DFT results

Q: What does r2SCAN give for Rh (Fm-3m) (in tension along [111], other stresses relaxed) (remark: run without spin, though a magnetic state lies lower at the highest stress; past the first instability in r2SCAN)?
A: The true stress at 25% tensile strain is 38.9 GPa.

Task: estimate the r2SCAN result for NiSi (Pnma) (MnP-type structure, axes b < a < c, in tension along [011], other stresses relaxed) (remark: the structure may change to another form before the highest stress; not well converged with the k-mesh, so an early peak may not be real).
Answer: true stress at 15% tensile strain 12.7 GPa, true stress at 17.5% tensile strain 15.3 GPa, true stress at 18.8% tensile strain 16.7 GPa and true stress at 19.4% tensile strain 17.3 GPa